| Crystal | Method | Br-H distance in the transition state (breaking bond) [Å] | Magnitude of the transition state's imaginary frequency (rigid slab) [cm-1] | Net Bader charge on the adsorbate in the transition state [e] | Zero-point correction to the forward barrier [eV] |
|---|---|---|---|---|---|
| HBr* → Br* + H* on Al-terminated D0₂₃-ZrAl3(110) | rev-vdW-DF2 | 1.58 | 129 | -0.33 | -0.06 |